DFT results

wurtzite zinc monoxide (#186), vanadium substituting for Zn, most stable configuration of each charge state
functional: HSE
remark: not checked against measurements
change in formation energy at a hydrostatic volume change of -1.5% (charge +3, Fermi level at the valence band top): 202 meV
change in formation energy at a hydrostatic volume change of +1.5% (charge +3, Fermi level at the valence band top): -207 meV
change in formation energy at -2% biaxial strain in the (001) plane (charge +3, Fermi level at the valence band top): 368 meV
change in formation energy at +2% biaxial strain in the (001) plane (charge +3, Fermi level at the valence band top): -431 meV
change in formation energy at -1% strain under uniaxial stress along [100] in the most favourable orientation (charge +3, Fermi level at the valence band top): 104 meV
change in formation energy at +1% strain under uniaxial stress along [100] in the most favourable orientation (charge +3, Fermi level at the valence band top): -7 meV